Calculated properties

P63/mmc BN(0001) on P63/mmc BaAgSb(0001) by r2SCAN+rVV10 with HSE06 band edges => hole barrier from BN into BaAgSb -5.02 eV, electron barrier from BaAgSb into BN 0.141 eV
F in the Cu matrix (T = 850 K) by r2SCAN => free energy of solute segregation to grain boundaries -0.871 eV, strongest segregation energy -1.23 eV, excess volume per solute atom 0.606 Å3
GaF$_{3}$ (01$\bar{1}$2)/InTaO$_{4}$ (010) by r2SCAN+rVV10 with HSE06 band edges => hole barrier from GaF$_{3}$ into InTaO$_{4}$ -2.62 eV, electron barrier from InTaO$_{4}$ into GaF$_{3}$ -0.216 eV
Ge$_{2}$Sb$_{2}$Te$_{5}$ (0001)/GdNbO$_{4}$ (010) junction by r2SCAN+rVV10 => interfacial work of separation 0.346 J/m², shortest nearest-neighbor distance across the interface 3.14 Å, interface dipole (ID) -0.190 eV
AgAlS$_{2}$ (101)/hexagonal BN (0001) by r2SCAN+rVV10 with HSE06 band edges => hole barrier from AgAlS$_{2}$ into BN 0.340 eV, electron barrier from BN into AgAlS$_{2}$ -1.99 eV
TiGe$_{2}$ in contact with InAs (110) by r2SCAN => interfacial energy 1.04 J/m²
F-43m GaP(110) on P3221 SiO2(10-10) by r2SCAN+rVV10 with HSE06 band edges => hole barrier from GaP into SiO$_{2}$ 3.59 eV, electron barrier from SiO$_{2}$ into GaP -2.06 eV
Pm-3m LuMg(110) on I4/m Ti4O5(101) by r2SCAN+rVV10 => interfacial work of separation 2.78 J/m², shortest nearest-neighbor distance across the interface 2.16 Å, work function difference (LuMg minus Ti$_{4}$O$_{5}$) 0.554 eV
Mg (0001)/Cu$_{2}$ZnSiS$_{4}$ (010) junction by r2SCAN+rVV10 (remark: this method failed a lab check: work of separation) => interfacial work of separation 0.556 J/m²
Au (110)/KDyS$_{2}$ (10$\bar{1}$4) junction by r2SCAN+rVV10 (remark: this method failed a lab check: work of separation) => interfacial work of separation 1.12 J/m²
TiO$_{2}$ (110) [P4$_{2}$/mnm]/Ba$_{2}$ZrO$_{4}$ (110), coincidence cell 2 by r2SCAN+rVV10 with HSE06 band edges => hole barrier from TiO$_{2}$ into Ba$_{2}$ZrO$_{4}$ -0.144 eV, electron barrier from Ba$_{2}$ZrO$_{4}$ into TiO$_{2}$ -1.38 eV
BaBiO$_{3}$ (10$\bar{1}$)/BiInO$_{3}$ (010) junction by r2SCAN+rVV10 => interfacial work of separation 1.48 J/m², shortest nearest-neighbor distance across the interface 2.09 Å, interface dipole (ID) -0.776 eV